{"formula": "a-InGaZnO4 (6.9 OH/nm²)", "case": "HfCl4 adsorbed on a full inhibitor layer of butanethiol (bound by BuSH + OH* → C4H9S* + H2O; 5.2 per nm²), less one molecule per cell,, 1.16 nm² cell", "xc": "transition-state theory on HSE06-D3(BJ)//r2SCAN+rVV10", "remark": "not checked against measurements; one patch of a glass that a learned potential made; the slab has a lower form; with estimated vibrations", "Arrhenius parameter Ea of molecular desorption at 250 °C [eV]": 1.05, "log10 of the first-order rate constant for molecular desorption in s⁻¹ at 150 °C": 6.5, "log10 of the first-order rate constant for molecular desorption in s⁻¹ at 250 °C": 8.9, "log10 of the first-order rate constant for molecular desorption in s⁻¹ at 350 °C": 10.5}
{"formula": "electron-impact ion-pair formation from gas-phase W(CO)3(NH3) producing W(CO)2(NH3)⁻ and CO⁺", "xc": "r2SCAN-D4//ωB97X-D3(BJ)", "remark": "not checked against measurements", "thermochemical threshold Eth(0 K) [eV]": 16.16}
{"formula": "1,3-cyclohexadiene adsorbed on hydroxylated α-Al2O3(0001), with 15.3 bridging OH per nm²", "case": "coverage 0.73 per nm², intact", "xc": "r2SCAN+rVV10", "remark": "not checked against measurements", "energy of adsorption, negative when adsorption is favorable [eV]": -0.60}
{"formula": "an SnS-type monolayer of SnSe", "case": "in a form with the polar displacement turned along the zigzag axis, on the polar form's lattice", "xc": "r2SCAN meta-GGA", "remark": "not checked against measurements", "energy relative to the polar phase [meV per 4-atom cell]": 140.39}
{"formula": "Hf0.5Zr0.5O2:Ce (Pca2₁, Ce on 6.25% of cation sites)", "case": "(111) film at -1% biaxial strain, one quasi-random Hf15Zr15Ce2O64 cell, uniform polarization reversal through the tetragonal structure", "xc": "r2SCAN+rVV10", "remark": "this method missed its lab check; real films switch at far lower fields", "intrinsic coercive field from max. dE/dP along the path, forward switching [MV/cm]": 11.2, "intrinsic coercive field from max. dE/dP along the path, backward switching [MV/cm]": 12.0}
{"formula": "the third transition state in the aqueous cleavage of the Si-F bond of Si(OH)2F-F by water", "case": "3 further explicit waters, in pure water, associative path; at this point: Si-F breaks and 2 H transfers", "xc": "B3LYP-D4/C-PCM", "Si(central)–F(leaving) bond length [Å]": 2.271, "imaginary-mode frequency νi (magnitude) [cm^-1]": 184}
{"formula": "amorphous Al2SiO5 network", "case": "reaction Si-O + H2O → Si-OH + H-O of one molecule with one Si-O bond, at one 1.61 Å bond picked as typical, with the attacked Si bonded to 4 O, and the leaving O to 2 Si at an angle of 144° to the bond", "xc": "PBE0-D3(BJ) on r2SCAN+rVV10 geometries", "remark": "a learned potential made the glass; the highest of 2 saddles; a higher saddle may lie on the way", "calculated gamma-point energy gap of the simulation cell at the TS geometry [eV]": 6.55}
{"formula": "CH3CHO adsorbed at the (011) face of IrSi with Si termination (axis convention b < a < c)", "xc": "RPBE//rev-vdW-DF2", "remark": "the same calculation in rev-vdW-DF2 missed its lab check", "Ead (negative = bound) [eV]": -0.79, "ΔEf (vs. CH4(g), H2O(g), H2(g)) [eV]": 1.91}
{"formula": "bare silicon (001) surface with a 2×1 reconstruction", "case": "band of the antisymmetric deformation of SiH3 bonded to Si (2 modes per cell) at the reacting site after the step SiH4(g) → SiH3* + H* (at the two atoms of one dimer (bare Si and bare Si)), 2.4 nm² cell", "xc": "rev-vdW-DF2", "remark": "the product may have lower forms", "intensity-weighted mean harmonic frequency [cm^-1]": 906}
{"formula": "Pb-type Ge dangling bond (•Ge≡Ge3) near the interface between Ge(001) and nitrided GeO2", "case": "0.9 Å into the Ge from interface 1", "xc": "HISS", "remark": "one site in one model; the same calculation in HSE06 failed its lab check on Si and SiC", "thermodynamic charge-state transition energy (0/-1) from the top of the germanium valence band [eV]": 0.27}
{"formula": "AlMe3 adsorbed on dried amorphous SiO2, with strained, exposed Si and 1.4 free OH per nm²", "case": "coverage 0.69 per nm², intact", "xc": "rev-vdW-DF2//r2SCAN+rVV10", "remark": "the same calculation in r2SCAN+rVV10 missed its lab check; partly dissociated, with a bond stretched by over 18%; one small patch, and a learned potential made the glass; counts from the monomer, though the vapour can be largely dimers; the surface is metastable, as it has a lower form; at best metastable, as a reacted form is lower in r2SCAN+rVV10", "energy of adsorption, negative when adsorption is favorable [eV]": -1.34}
{"formula": "baddeleyite-type hafnium dioxide", "case": "Cr-for-Hf substitution (CrHf), charge +1, spin 1/2, about C1 symmetry, nucleus: Cr with 6 O at 1.64 to 2.22 Å, part of the defect and with the most spin", "xc": "DD-PBE0 on HSE06 geometries", "remark": "not checked against measurements", "eQV_zz/h at the ⁵³Cr nucleus [MHz]": -29.3}
{"formula": "gas-phase reaction CoCp(vtms)(CO) → CoCp(vtms) + CO", "case": "vtms: vinyltrimethylsilane", "xc": "PBE0-D3(BJ)", "initial-state Co-C bond length for the ligand that is lost [Å]": 1.719, "cumulative Wiberg-Mayer bond order of the leaving ligand to the remaining fragment": 0.97, "relaxed force constant of the bond that breaks [N/m]": 334, "Q_Bader(L), L = leaving ligand, reactant geometry [e]": -0.20, "De (frozen fragment geometries) [kJ/mol]": 151}
{"formula": "Ge-O bond cleavage in Ge(OH)3-OH by H3PO4 in aqueous solution", "case": "3 further explicit waters, etchant at 1 mol/L, associative path", "xc": "PBE0-D3(BJ)/SMD//B3LYP-D4", "remark": "this method missed its lab check", "Gibbs energy of activation at 25 °C taken as the largest increase from the reactants or any preceding minimum [kJ/mol]": 32.9, "base-10 logarithm of the per-bond Eyring rate in s⁻¹ at 25 °C and an etchant concentration of 1 mol L⁻¹": 7.0}
{"formula": "adsorbate-free Cu(111)", "case": "band of the Cu-S stretch of S bonded to C and two Cu (mixed with the skeletal bend at S bonded to C and two Cu; skeletal bend at CH2 bonded to C and S; one mode per cell) at the reacting site after the step EtSH → SEt* + H* (EtSH dissociates at a bond to H), 0.9 nm² cell", "xc": "rev-vdW-DF2", "remark": "such values missed their lab check in r2SCAN+rVV10; the product may have lower forms", "ω_harm [cm^-1]": 339}
{"formula": "SiH2OC(CH3)(CHC(CH3)(O))(ads) → SiHOC(CH3)(CHC(CH3)(O))(ads) + H(ads) on Mo(321)", "xc": "harmonic transition-state theory on rev-vdW-DF2", "remark": "this method missed its lab check on barriers", "log10 of the forward rate constant in s⁻¹ at 200 °C": 12.3, "log10 of the forward rate constant in s⁻¹ at 300 °C": 12.5, "log10 of the forward rate constant in s⁻¹ at 400 °C": 12.6, "log10 of the backward rate constant in site⁻¹ s⁻¹ at 300 °C and unit coverages": 8.0}
{"formula": "zinc-blende Ge0.5Si0.5", "case": "Mn-for-Ge substitution (MnGe), ordered model, neutral, 3 unpaired electrons, 1e20 defects/cm³, 300 K, relaxation-time approximation", "xc": "r2SCAN + T-matrix and Boltzmann transport", "remark": "this method missed its lab check; leaves out scattering by the defect's spin or reorientation; rough, as its electronic state depends on the k-points; the real, disordered material conducts heat much less well", "frequency below which phonons contribute 50% of κL [THz]": 2.9, "phonon mean-free-path threshold below which 50% of heat conduction occurs [nm]": 84}
{"formula": "amorphous ternary oxide containing indium and gallium in a mole ratio of 3 to 1", "case": "In atom (bonded to 6 O; 3.09 Å from the defect) at interstitial H (charge -1; as a hydroxyl; nearest metals In at 2.4 Å, In at 2.5 Å, In at 2.6 Å, Ga at 2.9 Å and In at 2.9 Å)", "xc": "r2SCAN meta-GGA", "remark": "such values missed their lab check, which had only other elements; a learned potential made the glass; it may ionize in a larger cell; metals trap two of the electrons, and in HSE06 such forms are almost never as stable as charge +1", "indium-115 quadrupolar coupling C_Q [MHz]": -433, "quadrupolar asymmetry": 0.47}
{"formula": "Mo(CO)4(OH2) → Mo(CO)4 + H2O (gas phase)", "xc": "PBE0-D3(BJ)//ωB97X-D3(BJ)", "remark": "not checked against measurements", "BDE at 0 K [eV]": 0.90}
{"formula": "amorphous ternary oxide containing indium and gallium in a mole ratio of 1 to 1", "case": "Ga atom (bonded to 4 O; 3.48 Å from the defect) at an O vacancy holding one H (charge -1; as H on metal; the missing O was bonded to 3 In; nearest metals In at 1.7 Å, In at 1.9 Å, In at 2.4 Å, Ga at 3.4 Å and In at 3.4 Å)", "xc": "r2SCAN meta-GGA", "remark": "such values missed their lab check; a learned potential made the glass; metals trap two of the electrons, and in HSE06 such forms are almost never as stable as charge +1", "⁷¹Ga quadrupole coupling constant (C_Q) [MHz]": 21.7, "quadrupolar asymmetry": 0.67}
{"formula": "gallium(III) nitride", "sg": "F-43m, #216", "case": "Be_Ga at the (111) intrinsic stacking fault, charge -1", "xc": "HSE06 on r2SCAN geometries", "remark": "not checked against measurements", "dopant segregation energy at the site closest to the fault plane, taken from the side of the polar fault with the lower dopant energy, negative values meaning segregation is favored [eV]": 0.090, "dopant segregation energy at the most favorable site near the fault, taken from the side of the polar fault with the lower dopant energy, negative values meaning segregation is favored [eV]": -0.005}
{"formula": "hydroxylated monoclinic ZrO2(-111) surface (4.5 bridging OH/nm²)", "case": "surface Zr atom (bonded to 6 O, and to Cl of the adsorbate; 1.6 Å below the adsorbate-free surface's top heavy atom) beside intact adsorbed SiMe3Cl, coverage 0.75 per nm²", "xc": "PBEsol ΔSCF on r2SCAN+rVV10 geometries", "remark": "its lab check passed, but had no case like this; its calibration, in a metal, may not carry over; at best metastable, as a reacted form is lower; less sure for a transition metal in a compound", "Zr 3d5/2 core-level binding energy (CLBE, from the surface's pre-adsorption vacuum level, aligned to one measured peak) [eV]": 185.61}
{"formula": "Ru at the coincidence boundary between Mo (110) and TiN (001)", "case": "one solute atom per 0.84 nm², matched at 12:10 surface cells, rotated by 26.2°, TiN strained by -1.9% and -4.1%", "xc": "DFT (PBEsol)", "remark": "the same calculation in r2SCAN missed its lab check; an idealized interface, with no sites tried inside the TiN; the fracture surfaces are metastable", "Δ(2γ_int) per solute atom in the Rice-Wang model, solute on the Mo fracture surface (negative = embrittling) [eV]": -0.23}
{"formula": "Si-O bond breaking by HF(aq) plus H3O⁺(aq) in SiO2 modeled as a Si(OH)F2-OSiH3 cluster", "case": "3 further explicit waters, etchant at 1 mol/L, its parts already together, associative path", "xc": "ωB97M-V/C-PCM//B3LYP-D4", "remark": "this method missed its lab check", "Gibbs free energy of the reactant complex relative to the separated reactants at 25 °C [kJ/mol]": 32.9, "Gibbs energy of activation for TS1 measured from the separated reactants (Si-F formation and H transfer, 25 °C) [kJ/mol]": 58.2, "G_rel of the 1st intermediate (adduct, T = 25 °C, referenced to separated reactants) [kJ/mol]": 39.5, "Gibbs free energy change from the isolated reactants to the second transition state (hydrogen transfer) at 25 °C [kJ/mol]": 43.3, "G_rel of intermediate 2 (adduct, 25 °C, reference: reactants at infinite separation) [kJ/mol]": 31.7, "free energy of the third transition state (Si-O bond breaking) with respect to the isolated reactants at 25 °C [kJ/mol]": 35.2}